1. amorphous-phase InGaZnO4, O atom (neighbours Ga at 1.85 Å (which has 4 O), Zn at 2.05 Å (4 O), Zn at 2.13 Å (5 O), In at 2.15 Å (5 O); 3.01 Å from the defect) at an O vacancy (charge 0; the missing O was bonded to 1 In, 1 Ga and 1 Zn; nearest metals Ga at 1.8 Å, In at 2.1 Å, Zn at 2.4 Å, Ga at 2.8 Å and Ga at 3.2 Å), 1 eV broadening, energies calibrated against the measured ZnO peak: r2SCAN with half a core hole (remark: such values missed their lab check; a learned potential made the glass; it may ionize in a larger cell) rising-edge energy at 0.25 Mb in the O K-edge absorption spectrum 532.45 eV, centre of gravity of the oxygen K-edge X-ray absorption spectrum over 528–548 eV 538.91 eV, position of the 1st of 4 absorption peaks at the O K edge 535.6 eV, energy of the 2nd of 4 maxima in the oxygen K-edge X-ray absorption spectrum 537.9 eV, O K-edge photoabsorption peak location (no. 3 of 4) 541.1 eV, O K-edge XAS peak position (4th of 4 peaks) 543.8 eV
2. non-crystalline In–Ga–Zn oxide with [In]:[Ga]:[Zn] = 2:1:1, O atom (neighbours Ga at 1.85 Å (which has 4 O), Zn at 1.87 Å (3 O), Zn at 2.00 Å (5 O)), sample 2, generated by quenching, no defect introduced, smeared by 1 eV, energy axis anchored to the peak position measured for ZnO: LAK with a full core hole on r2SCAN geometries (remark: such values missed their lab check; a learned potential made the glass) rising-edge energy at 0.25 Mb in the O K-edge absorption spectrum 531.58 eV, centre of gravity of the oxygen K-edge X-ray absorption spectrum over 528–548 eV 538.46 eV, position of the 1st of 4 absorption peaks at the O K edge 533.7 eV, energy of the 2nd of 4 maxima in the oxygen K-edge X-ray absorption spectrum 535.2 eV, O K-edge photoabsorption peak location (no. 3 of 4) 538.4 eV, O K-edge XAS peak position (4th of 4 peaks) 541.9 eV
3. non-crystalline In–Ga–Zn oxide with [In]:[Ga]:[Zn] = 4:2:3, O atom (of a hydroxyl; neighbours Ga at 1.93 Å (which has 4 O), In at 2.28 Å (6 O); H at 1.010 Å; 1.01 Å from the defect) at interstitial H (charge +1; as a hydroxyl; nearest metals Ga at 2.4 Å, In at 2.7 Å, Ga at 2.8 Å, In at 2.8 Å and In at 2.8 Å), 1 eV broadening, energies calibrated against the measured ZnO peak: r2SCAN with a full core hole (remark: such values missed their lab check; a learned potential made the glass) rising-edge energy at 0.25 Mb in the O K-edge absorption spectrum 533.24 eV, centre of gravity of the oxygen K-edge X-ray absorption spectrum over 528–548 eV 539.25 eV, position of the 1st of 2 absorption peaks at the O K edge 534.7 eV, energy of the 2nd of 2 maxima in the oxygen K-edge X-ray absorption spectrum 539.2 eV
4. non-crystalline In–Ga–Zn oxide with [In]:[Ga]:[Zn] = 1:1:4, O atom (neighbours Ga at 1.88 Å (which has 5 O), Zn at 1.93 Å (4 O), In at 2.06 Å (5 O)), sample 1, generated by quenching, no defect introduced, smeared by 1 eV, energy axis anchored to the peak position measured for ZnO: r2SCAN with half a core hole (remark: such values missed their lab check; a learned potential made the glass) rising-edge energy at 0.25 Mb in the O K-edge absorption spectrum 531.48 eV, centre of gravity of the oxygen K-edge X-ray absorption spectrum over 528–548 eV 539.08 eV, position of the 1st of 5 absorption peaks at the O K edge 533.7 eV, energy of the 2nd of 5 maxima in the oxygen K-edge X-ray absorption spectrum 537.3 eV, O K-edge photoabsorption peak location (no. 3 of 5) 540.6 eV, O K-edge XAS peak position (4th of 5 peaks) 542.9 eV
5. non-crystalline In–Ga–Zn oxide with [In]:[Ga]:[Zn] = 1:3:2, O atom (neighbours Ga at 1.82 Å (which has 4 O), Zn at 1.97 Å (4 O), In at 2.09 Å (5 O)), sample 2, generated by quenching, no defect introduced, smeared by 1 eV, energy axis anchored to the peak position measured for ZnO: r2SCAN with a full core hole (remark: such values missed their lab check; a learned potential made the glass) rising-edge energy at 0.25 Mb in the O K-edge absorption spectrum 531.96 eV, centre of gravity of the oxygen K-edge X-ray absorption spectrum over 528–548 eV 538.70 eV, position of the 1st of 3 absorption peaks at the O K edge 535.7 eV, energy of the 2nd of 3 maxima in the oxygen K-edge X-ray absorption spectrum 538.2 eV, O K-edge photoabsorption peak location (no. 3 of 3) 545.7 eV
6. amorphous Ga2O3, O atom (neighbours Ga at 1.86 Å (which has 4 O), Ga at 1.90 Å (4 O), Ga at 1.94 Å (5 O)), defect-free, quenched sample 4, 1 eV broadening, energy scale calibrated to ZnO's measured peak: r2SCAN with a full core hole (remark: such values missed their lab check; a learned potential made the glass) rising-edge energy at 0.25 Mb in the O K-edge absorption spectrum 533.30 eV, centre of gravity of the oxygen K-edge X-ray absorption spectrum over 528–548 eV 538.42 eV, position of the 1st of 2 absorption peaks at the O K edge 534.8 eV, energy of the 2nd of 2 maxima in the oxygen K-edge X-ray absorption spectrum 537.4 eV
7. non-crystalline In–Ga–Zn oxide with [In]:[Ga]:[Zn] = 3:1:2, O atom (neighbours Ga at 1.88 Å (which has 3 O), Zn at 1.96 Å (4 O), In at 2.24 Å (5 O), Zn at 2.31 Å (4 O); 2.24 Å from the defect) at an O vacancy (charge 0; the missing O was bonded to 2 In, 1 Ga and 1 Zn; nearest metals Ga at 1.5 Å, In at 1.9 Å, Zn at 2.0 Å, In at 2.6 Å and Ga at 3.0 Å), 1 eV broadening, energies calibrated against the measured ZnO peak: r2SCAN with a full core hole (remark: such values missed their lab check; a learned potential made the glass) rising-edge energy at 0.25 Mb in the O K-edge absorption spectrum 531.70 eV, centre of gravity of the oxygen K-edge X-ray absorption spectrum over 528–548 eV 538.44 eV, position of the 1st of 3 absorption peaks at the O K edge 533.5 eV, energy of the 2nd of 3 maxima in the oxygen K-edge X-ray absorption spectrum 537.2 eV, O K-edge photoabsorption peak location (no. 3 of 3) 544.0 eV
8. amorphous indium-gallium oxide (3:1 In:Ga), O atom (neighbours In at 2.04 Å (which has 6 O), In at 2.06 Å (5 O), In at 2.07 Å (3 O); 3.63 Å from the defect) at an O vacancy (charge 0; the missing O was bonded to 4 In; nearest metals In at 1.8 Å, In at 2.2 Å, In at 2.3 Å, In at 2.4 Å and Ga at 3.6 Å), 1 eV broadening, energies calibrated against the measured ZnO peak: r2SCAN with a full core hole (remark: such values missed their lab check; a learned potential made the glass) rising-edge energy at 0.25 Mb in the O K-edge absorption spectrum 531.22 eV, centre of gravity of the oxygen K-edge X-ray absorption spectrum over 528–548 eV 538.46 eV, position of the 1st of 4 absorption peaks at the O K edge 533.0 eV, energy of the 2nd of 4 maxima in the oxygen K-edge X-ray absorption spectrum 534.7 eV, O K-edge photoabsorption peak location (no. 3 of 4) 538.3 eV, O K-edge XAS peak position (4th of 4 peaks) 543.3 eV